DFT results

At the HSE06 level, H interstitial in a Mo(110)/monoclinic HfO<sub>2</sub>(010)/Mo(110) stack (in m-HfO<sub>2</sub>, 3.5 Å from the electrode surface plane at interface 1, areal density 9.4×10¹³ cm⁻²) (remark: one site in one model; the defect moves or rebonds away from this site) shows a number of electrons donated to the metal gate by the defect, Bader partitioning of -0.80, a minimum bond length at the H atom (H–Hf bond) of 2.170 Å and a Q<sub>Bader</sub>(H) of -0.64 e.